First-principles data

Al2PAs [R3m], +1.5% uniaxial strain along [11-20] by GFN1-xTB (tight binding) → lowest optical phonon at the zone centre (negative if imaginary) 65.79 cm⁻¹
trigonal S2Se3TeZn6 [P3m1] by Stillinger-Weber (force field) → lowest optical phonon at the zone centre (negative if imaginary) 38.31 cm⁻¹
monoclinic ordered Cd0.75Zn0.25Se [Pm] by PBEsol → lowest optical phonon at the zone centre (negative if imaginary) 33.25 cm⁻¹
tetragonal ordered Ge0.5Si0.5S2 [I-4] by PBEsol → lowest optical phonon at the zone centre (negative if imaginary) 102.9 cm⁻¹
tetragonal ordered ZnS0.5Te0.5 [P-4m2], (110) biaxial strain, ε = -1.5% by PBE → lowest optical phonon at the zone centre (negative if imaginary) 66.32 cm⁻¹
rhombohedral GeN4Si2 [R3m] by PBEsol → lowest optical phonon at the zone centre (negative if imaginary) 217.2 cm⁻¹, mean electronic relative permittivity 5.755, long-wavelength refractive index (mean over directions) 2.399, birefringence (extraordinary less ordinary index) 0.035
hexagonal Al3C4Ta2 [P63/mmc] by PET-OMAD-S (machine-learned potential) → lowest optical phonon at the zone centre (negative if imaginary) 52.06 cm⁻¹
Pt2PdNiSi4 [Pm] by MACE-MPA-0 (machine-learned potential) → lowest optical phonon at the zone centre (negative if imaginary) 62.64 cm⁻¹
hexagonal C2GaNb [P63mc] by PET-OMAD-S (machine-learned potential) → lowest optical phonon at the zone centre (negative if imaginary) 77.69 cm⁻¹
trigonal MoSSe [P-3m1] by PBE+D3(BJ) → lowest optical phonon at the zone centre (negative if imaginary) 32.33 cm⁻¹, mean electronic relative permittivity 13.64
rhombohedral ordered In0.2Al0.8P [R3m] by PET-OMAD-S (machine-learned potential) → lowest optical phonon at the zone centre (negative if imaginary) 47.83 cm⁻¹
Hf2ZrTiS8 [P2/m], +4.5% uniaxial strain along [010] by PET-OMat-S+D3(BJ) (machine-learned potential) → lowest optical phonon at the zone centre (negative if imaginary) -84.94 cm⁻¹
rhombohedral ordered AlP0.5Sb0.5 [R3m], (0001) biaxial strain, ε = +1% by MACE-MPA-0 (machine-learned potential) → lowest optical phonon at the zone centre (negative if imaginary) 74.58 cm⁻¹
tetragonal ordered AlAs0.8Sb0.2 [I-4m2], (001) biaxial strain, ε = -1% by PBEsol → lowest optical phonon at the zone centre (negative if imaginary) 56.18 cm⁻¹
matlockite-type BaFI by optB88-vdW → lowest optical phonon at the zone centre (negative if imaginary) 68.00 cm⁻¹
Mg5STe4 [R3m] by PET-MAD-S 1.6 (machine-learned potential) → lowest optical phonon at the zone centre (negative if imaginary) 26.40 cm⁻¹
tetragonal CSi5 [I-4m2] by PBEsol → lowest optical phonon at the zone centre (negative if imaginary) 119.0 cm⁻¹
orthorhombic MgO6Sc2Sn [Imm2] by SevenNet-l3i5+D3(BJ) (machine-learned potential) → lowest optical phonon at the zone centre (negative if imaginary) -83.09 cm⁻¹
L10 FePt [P4/mmm], +0.8% biaxial strain in the (001) plane by SevenNet-0 (machine-learned potential) → lowest optical phonon at the zone centre (negative if imaginary) 100.2 cm⁻¹
cubic NiPtSi [F-43m] by PBEsol → lowest optical phonon at the zone centre (negative if imaginary) 190.3 cm⁻¹
cubic B6Ca [Pm-3m] by PBE → lowest optical phonon at the zone centre (negative if imaginary) 121.3 cm⁻¹
LiCuIn2Se4 [I-4] by LDA → lowest optical phonon at the zone centre (negative if imaginary) 53.77 cm⁻¹
trigonal In2S6Zn3 [P3m1], (0001) biaxial strain, ε = +1.2% by PBE+D3(BJ) → lowest optical phonon at the zone centre (negative if imaginary) 31.61 cm⁻¹
tetragonal ordered Cd0.5Zn0.5S [P-4m2] by Stillinger-Weber (force field) → lowest optical phonon at the zone centre (negative if imaginary) 131.6 cm⁻¹
orthorhombic Na2RbS3 [Amm2] by PET-MAD-S 1.6 (machine-learned potential) → lowest optical phonon at the zone centre (negative if imaginary) 23.12 cm⁻¹
monoclinic Mg5Se6Zn [C2/m] by PBEsol → lowest optical phonon at the zone centre (negative if imaginary) 58.16 cm⁻¹
tetragonal Al2NP [P-4m2] by PBE → lowest optical phonon at the zone centre (negative if imaginary) 211.7 cm⁻¹
anatase O2Ti [I41/amd], uniaxial strain ∥ [001]: -2.25%, transverse dimensions constant by Buckingham (force field) → lowest optical phonon at the zone centre (negative if imaginary) 229.5 cm⁻¹
OsPb [P213] by PBEsol → lowest optical phonon at the zone centre (negative if imaginary) 38.57 cm⁻¹
orthorhombic ordered InTe0.25Se0.5S0.25 [Fmm2] by PET-OMAD-S (machine-learned potential) → lowest optical phonon at the zone centre (negative if imaginary) -37.34 cm⁻¹
wurtzite AsIn by GFN1-xTB (tight binding) → lowest optical phonon at the zone centre (negative if imaginary) 14.99 cm⁻¹
hexagonal HfN2Ta [P-6m2], uniaxial [0001] strain of +1% by PET-OMAD-S (machine-learned potential) → lowest optical phonon at the zone centre (negative if imaginary) 110.4 cm⁻¹